Computed values

We ran r2SCAN+rVV10 on Pd3NbSe4 (No. 215) and found that its 4d-projected electron count per Pd site in the occupied bands is 9.1, its centroid of the occupied Pd 4d PDOS (EF = 0) is -3.01 eV, its 4d-projected electron count per Nb site in the occupied bands is 4.3, its centroid of the occupied Nb 4d PDOS (EF = 0) is -3.05 eV, its 4p-projected electron count per Se site in the occupied bands is 4.3 and its centroid of the occupied Se 4p PDOS (EF = 0) is -3.81 eV. We ran r²SCAN on La2ScGe2 (P4/mbm) and found that its 4s-projected electron count per Ge site in the occupied bands is 1.4, its centroid of the occupied Ge 4s PDOS (EF = 0) is -8.18 eV, its 4p-projected electron count per Ge site in the occupied bands is 3.0 and its centroid of the occupied Ge 4p PDOS (EF = 0) is -2.10 eV.